hybrid DFT (HSE06) predicts that the magnesium–titanium complex (Mg_Hf–Ti_Hf) in monoclinic HfO2 (charge -1, spin 1/2, about C1 symmetry, nucleus: O with 3 Hf at 2.05 to 2.19 Å, 2.61 Å from the atom with the most spin) (remark: this charge is never the stable one) has an a_iso(¹⁷O) of -15.9 MHz, an anisotropic part b of the ¹⁷O hyperfine interaction (A∥ = a_iso + 2b) of -11.8 MHz, a Voronoi atomic spin population ρ of 0.067 electrons, a PAW-sphere s spin population of the atom of 0.002 electrons and a net p-electron spin within the atom's projector augmented-wave sphere of 0.061 electrons.
RPBE predicts that Pd_3/TiC(100) (clean surface) (most stable configuration found, no reaction with the surface) (remark: the same calculation in r2SCAN+rVV10 missed its lab check) has a cluster binding energy per atom vs. separated adatoms on the surface (positive = bound) of 0.22 eV, a single-atom removal energy, referenced to an isolated adatom on the surface of 0.36 eV and a binding energy per atom relative to free atoms (positive = bound) of 2.77 eV.
PBEsol on r²SCAN geometries gives vacancy-mediated tin diffusion in titanium silicide TiSi in Pnma (Si-site substitution plus Si vacancy, b < c < a cell convention) (remark: the same calculation in r2SCAN missed its lab check) an extrinsic diffusion activation energy (fixed vacancy concentration) of 2.92 eV.
TASK on r²SCAN+rVV10 geometries predicts that 2H-MoS2 (P63/mmc) with Br on 1.56% of the S sites (5.8×10²⁰ cm⁻³) (bulk layered crystal, periodic array of neutral dopants, at the undoped r2SCAN+rVV10 lattice, site symmetry m, no spin-orbit coupling) (remark: not checked against measurements; another form is close in energy, and other methods may prefer it; other states lie between the host-like edges; the band edge that is followed isn't the host's outermost in this method) has a calculated bandgap shift upon doping, measured between the host-like band edges of -0.010 eV.